Computed values

| crystal | system | theory | remark | result |
|---|---|---|---|---|
| F-decorated V_N near the interface between Si$_3$N$_4$ and the polar Al$_{0.25}$Ga$_{0.75}$N surfaces | Al$_{0.25}$Ga$_{0.75}$N side of interface 1 with Si$_3$N$_4$ (Al$_{0.25}$Ga$_{0.75}$N(0001), metal polarity), distance 1.4 Å | HSE06 | one site in one model; this method missed its lab check | transition level above valence band of Al0.25Ga0.75N (+2/0) 2.81 eV |
| N dangling bond (backed by two Ga and one Al) with Se in place of the N near the interface of Al2O3 on Al0.25Ga0.75N(0001) | d = 1.3 Å into Al$_{0.25}$Ga$_{0.75}$N, interface 2: N-polar Al$_{0.25}$Ga$_{0.75}$N(000$\bar{1}$)/Al$_2$O$_3$ | HSE06 | one site in one model; one charge is only metastable; this method missed its lab check | transition level above valence band of Al0.25Ga0.75N (+1/0) -0.06 eV |
| an Al vacancy near the interface of SiO2 on the polar faces of Al0.25Ga0.75N | 3.9 Å into the Al0.25Ga0.75N from interface 2, the N face, (000-1), of Al0.25Ga0.75N against SiO2, at a site bonded to 4 N | HISS | one site in one model; a metastable level in HSE06; the defect moves or rebonds away from this site; not converged with the cell's size; a broken-symmetry spin state; the same calculation in HSE06 missed its lab check | transition level above valence band of Al0.25Ga0.75N (+2/+1) 0.95 eV |